{"compound": "YSc4InN6", "space_group": "#164", "system": "neutral v_Sc center (site 2 of 2), 36-site supercell, all Δμ = 0 relative to the elemental phases", "method": "r2SCAN meta-GGA", "formation enthalpy [eV]": 10.31}
{"compound": "Ti9NbZn2", "space_group": "P4/mmm", "system": "neutral Ti vacancy (site 2 of 4), 24-atom cell, from the pure elements", "method": "r2SCAN meta-GGA", "formation enthalpy [eV]": 2.18}
{"compound": "Sr2CaWN4", "space_group": "Pmn21", "system": "neutral N vacancy (site 1 of 3), 32-atom cell, from the pure elements", "method": "r2SCAN+rVV10", "remark": "doubtful: it includes the strain energy of another functional's geometry", "formation enthalpy [eV]": 3.34}
{"compound": "Y2ScGaN4", "space_group": "C2/m", "system": "neutral Y interstitial, 32-atom cell, from the pure elements", "method": "r2SCAN+SOC", "formation enthalpy [eV]": 3.73}
{"compound": "ScPd2AgGa2", "space_group": "#164", "system": "neutral Pd_Ag center, 36-site supercell, all Δμ = 0 relative to the elemental phases", "method": "GGA-PBEsol", "formation enthalpy [eV]": -1.04}
{"compound": "MgTi2C", "space_group": "#194", "system": "neutral v_Mg center, 32-site supercell, all Δμ = 0 relative to the elemental phases", "method": "r2SCAN meta-GGA", "formation enthalpy [eV]": 1.84}
{"compound": "NbW3Se5Te3", "space_group": "#8", "system": "neutral v_Te center (site 3 of 3), 24-site supercell, all Δμ = 0 relative to the elemental phases", "method": "r2SCAN-L", "remark": "doubtful: it includes the strain energy of another functional's geometry", "formation enthalpy [eV]": 2.14}
{"compound": "MgRuNiAl", "space_group": "#216", "system": "neutral Mg_Ni center, 32-site supercell, all Δμ = 0 relative to the elemental phases", "method": "GGA-PBEsol", "formation enthalpy [eV]": 0.97}
{"compound": "CsNaPb2Br6", "space_group": "#146", "system": "neutral v_Na center, 40-site supercell, all Δμ = 0 relative to the elemental phases", "method": "GGA-PBEsol", "formation enthalpy [eV]": 3.44}
{"compound": "Sc2ZrS3", "space_group": "#194", "system": "neutral Sc_i center, 36-site supercell, all Δμ = 0 relative to the elemental phases", "method": "r2SCAN meta-GGA", "formation enthalpy [eV]": 3.98}
{"compound": "AgCu2I4", "space_group": "#111", "system": "neutral v_Cu center, 28-site supercell, all Δμ = 0 relative to the elemental phases", "method": "vdW-DF", "remark": "doubtful: it includes the strain energy of another functional's geometry", "formation enthalpy [eV]": 0.53}
{"compound": "LaInO", "space_group": "#129", "system": "neutral In_La center, 24-site supercell, all Δμ = 0 relative to the elemental phases", "method": "AM05", "remark": "doubtful: it includes the strain energy of another functional's geometry", "formation enthalpy [eV]": 4.22}
{"compound": "Mo5CuAl2", "space_group": "#115", "system": "neutral v_Cu center, 32-site supercell, all Δμ = 0 relative to the elemental phases", "method": "r2SCAN+SOC", "remark": "doubtful: it includes the strain energy of another functional's geometry", "formation enthalpy [eV]": 1.42}
{"compound": "W3Cr2N5", "space_group": "#187", "system": "neutral v_Cr center, 40-site supercell, all Δμ = 0 relative to the elemental phases", "method": "HSE06 hybrid DFT", "remark": "doubtful: it includes the strain energy of another functional's geometry", "formation enthalpy [eV]": -8.14}
{"compound": "TaRuP", "space_group": "#62", "system": "neutral v_Ta center, 24-site supercell, all Δμ = 0 relative to the elemental phases", "method": "r2SCAN+SOC", "remark": "doubtful: it includes the strain energy of another functional's geometry", "formation enthalpy [eV]": 2.27}
{"compound": "MgInAl", "space_group": "#107", "system": "neutral In_Mg center, 27-site supercell, all Δμ = 0 relative to the elemental phases", "method": "PET-OMAD-S (machine-learned potential)", "formation enthalpy [eV]": 0.16}
{"compound": "In4Ga2Se5S", "space_group": "#156", "system": "neutral v_In center (site 3 of 4), 36-site supercell, all Δμ = 0 relative to the elemental phases", "method": "DFT-LDA", "remark": "doubtful: it includes the strain energy of another functional's geometry", "formation enthalpy [eV]": 2.65}
{"compound": "Cs4ClI3", "space_group": "#65", "system": "neutral I_i center, 32-site supercell, all Δμ = 0 relative to the elemental phases", "method": "DFT-LDA", "remark": "doubtful: it includes the strain energy of another functional's geometry", "formation enthalpy [eV]": -0.29}
{"compound": "Mg3Y3Au2Cu", "space_group": "#157", "system": "neutral Mg_Y center, 27-site supercell, all Δμ = 0 relative to the elemental phases", "method": "HSE06 hybrid DFT", "remark": "doubtful: it includes the strain energy of another functional's geometry", "formation enthalpy [eV]": 0.82}
{"compound": "Sr3Pt4Zn4", "space_group": "#121", "system": "neutral Pt_i center, 33-site supercell, all Δμ = 0 relative to the elemental phases", "method": "r2SCAN meta-GGA", "formation enthalpy [eV]": 0.07}
{"compound": "alpha-CuP2O4H4", "system": "neutral v_O center (site 2 of 2), 44-site supercell, all Δμ = 0 relative to the elemental phases", "method": "MACE-MPA-0+D3(BJ) (machine-learned potential)", "formation enthalpy [eV]": 3.53}
{"compound": "Ni2CuAl3", "space_group": "P21/m", "system": "neutral Al-on-Ni antisite (site 1 of 2), 24-atom cell, from the pure elements", "method": "r2SCAN+rVV10", "formation enthalpy [eV]": 2.15}
{"compound": "Cs2Cu3SnF12", "space_group": "#166", "system": "neutral v_Cs center, 36-site supercell, all Δμ = 0 relative to the elemental phases", "method": "GGA-PBEsol", "remark": "not the ground state; doubtful: the cell isn't fully relaxed", "formation enthalpy [eV]": 4.78}
{"compound": "SnSi7C8", "space_group": "#5", "system": "neutral C_i center, 48-site supercell, all Δμ = 0 relative to the elemental phases", "method": "r2SCAN meta-GGA", "formation enthalpy [eV]": 5.71}